crystal, space group, system, method, remark, result
VW3Si8(0 1 0) surface, #71, 11.8 Å film, r2SCAN+rVV10, doubtful: it includes the strain energy of another functional's geometry, surface energy per unit area 2.84 J/m2
Y3Sc2Al2N7, #160, "O dopant on a N site (O_N) (site 2 of 7), 1 in 21", DFT (PBEsol), doubtful, net magnetic moment of the simulation cell (spin only) 0.002 μB; maximum spin magnetic moment on a single atom 0.000 μB
lead(II) selenide, -, 2D form, DFT (PBE), -, E_vac − E_CBM 3.25 eV
Ba2PdO3, Immm, "neutral Pd vacancy, 30-atom cell", DFT (PBE), -, mean radial displacement of the defect's first coordination shell (positive outward) 0.279 Å; maximum change in position of a host atom 0.345 Å